According to PBEsol, orthorhombic TlIn4I5 (space group #71) has an elastic Debye temperature of 112.9 K. At the PBEsol level, monoclinic PtTe5 (space group #10) shows an elastic Debye temperature of 187.0 K. According to PBEsol, orthorhombic Nb6Mo5Al (space group #71) has an elastic Debye temperature of 392.1 K. At the PBEsol level, monoclinic CaMgCu (space group #14) shows an elastic Debye temperature of 286.6 K.